DFT results

When substitutional B on the Si site in β-silicon nitride (q = -1, defect density 1×10²⁰ cm⁻³, without phonon-carrier scattering, orientational average) is calculated with HSE06 (partly with r2SCAN force constants) + T-matrix and Boltzmann transport (remark: the same calculation in r2SCAN missed its lab check on dopants that give free carriers; the defect's scattering is probably a little low; this method makes the pure crystal's conductivity far too high), the added thermal resistivity at 300 K is 1.0 m K/kW.